Formula  Symmetry  Method  K0 [GPa]
NaN  Pnma  DFT-r2SCAN  43
thallium(I) iodate  R3m  DFT-r2SCAN  28
MgSi7C7  P3m1  DFT-PBEsol  187
TaV3O10  P1  r2SCAN+U  121